Task: estimate the AM05 result for violarite (FeNi2S4) (Fd-3m).
Answer: density of electronic states g(E) within roughly 0.4 eV on either side of the Fermi level 0.540 states/eV per atom

Q: What does GFN1-xTB (tight binding) give for SnGe9 (Cm)?
A: The density of electronic states g(E) within roughly 0.4 eV on either side of the Fermi level is 0.087 states/eV per atom.

Task: estimate the DFT (LDA) result for InAl4 (I4/mmm) (remark: doubtful: the k-mesh, or the interpolation on it, may be too coarse).
Answer: density of electronic states g(E) within roughly 0.4 eV on either side of the Fermi level 0.444 states/eV per atom

Q: What does DFT (PBEsol) give for a neutral Pt vacancy in WPt2 (Immm) (27-atom cell)?
A: The density of electronic states g(E) within roughly 0.4 eV on either side of the Fermi level is 0.542 states/eV per atom.

Q: What does DFT (LDA) give for 4Hb-TaSe2 (P63/mmc) (remark: doubtful)?
A: The density of electronic states g(E) within roughly 0.4 eV on either side of the Fermi level is 0.544 states/eV per atom.

Q: What does DFT (r2SCAN) give for a neutral Pd vacancy in LiPd2Sn (Fm-3m) (32-atom cell)?
A: The density of electronic states g(E) within roughly 0.4 eV on either side of the Fermi level is 0.360 states/eV per atom.

Q: What does DFT (PBEsol) give for FeCoB2 (I-4m2)?
A: The density of electronic states g(E) within roughly 0.4 eV on either side of the Fermi level is 0.599 states/eV per atom, the spin polarization around the Fermi energy is -37.50 % and the highest spin moment of any atom is 1.431 μ_B.

Q: What does optB88-vdW give for S substituting for Se in PdSe2 (Pa-3) (1 in 16)?
A: The density of electronic states g(E) within roughly 0.4 eV on either side of the Fermi level is 0.579 states/eV per atom.

Task: estimate the DFT (PBEsol) result for SnSiGe2 (P-4m2).
Answer: density of electronic states g(E) within roughly 0.4 eV on either side of the Fermi level 0.059 states/eV per atom and mixing energy relative to SiGe and SnGe in the F-43m structure 43.02 meV per atom

Task: estimate the DFT (PBE) result for Au2CuSn3 (R-3c).
Answer: density of electronic states g(E) within roughly 0.4 eV on either side of the Fermi level 0.342 states/eV per atom

Q: What does DFT (PBE) give for a neutral Si vacancy in orthorhombic PtSi (Pnma) (32-atom cell)?
A: The density of electronic states g(E) within roughly 0.4 eV on either side of the Fermi level is 0.245 states/eV per atom.

Q: What does DFT (LDA) give for a neutral interstitial copper atom (Cu_i) in HfPtSe4 (P-3m1) (24-atom cell) (remark: doubtful)?
A: The density of electronic states g(E) within roughly 0.4 eV on either side of the Fermi level is 0.191 states/eV per atom.

Q: What does DFT (r2SCAN) give for Co5O8 (F-43m) (remark: doubtful)?
A: The density of electronic states g(E) within roughly 0.4 eV on either side of the Fermi level is 0.657 states/eV per atom and the spin polarization around the Fermi energy is 31.65 %.

Q: What does DFT (PBEsol) give for Zr3Ta3Al2C4 (P-3m1)?
A: The density of electronic states g(E) within roughly 0.4 eV on either side of the Fermi level is 0.308 states/eV per atom.

Q: What does DFT (PBE) give for a neutral vanadium vacancy (Vac_V) in C15 Laves phase TaV2 (24-atom cell) (remark: doubtful)?
A: The density of electronic states g(E) within roughly 0.4 eV on either side of the Fermi level is 1.091 states/eV per atom.

Task: estimate the TPSS result for NiAs-type PtSn.
Answer: density of electronic states g(E) within roughly 0.4 eV on either side of the Fermi level 0.377 states/eV per atom